PBEsol run on Cu₆MnO₈ in R-3m, rhombohedral (remark: doubtful: it includes the strain energy of another functional's geometry) finished: formation energy = -0.77 eV/atom
PBE run on Ca₅CdCo₂ in I4/mcm, tetragonal finished: formation energy = 0.00 eV/atom
PBE run on AsNb₃P₂ in Cm, monoclinic, Cm-type order, 42% pairs of dissimilar atoms finished: formation energy = -0.91 eV/atom
PBE+D3(BJ) run on AlAs₃InTl in Cm, monoclinic finished: formation energy = -0.13 eV/atom
PBE run on AuIn₄Pt in R-3m, rhombohedral (remark: doubtful: it includes the strain energy of another functional's geometry) finished: formation energy = -0.35 eV/atom
r²SCAN run on GeS₄Sn in P-3m1, trigonal (remark: doubtful: it includes the strain energy of another functional's geometry) finished: formation energy = -0.34 eV/atom
PET-OMat-S (machine-learned potential) run on Zr2NbWC4 in C2/m finished: formation energy = -0.61 eV/atom
PBE run on BiCl₂N₂Sb in Cmmm, orthorhombic finished: formation energy = 0.27 eV/atom
PET-MAD-S 1.6 (machine-learned potential) run on AuBiPF in P3m1 (remark: doubtful: it includes the strain energy of another functional's geometry) finished: formation energy = -0.50 eV/atom
PET-MAD-S 1.6 (machine-learned potential) run on Al₃InN₆Sc₂ in Amm2, orthorhombic finished: formation energy = -1.32 eV/atom
rev-vdW-DF2 run on Pb₂Se₃Zn in I4/mmm, tetragonal finished: formation energy = -0.46 eV/atom
AM05 run on Cs2LiGaCl6 in Fm-3m (remark: doubtful: it includes the strain energy of another functional's geometry) finished: formation energy = -1.58 eV/atom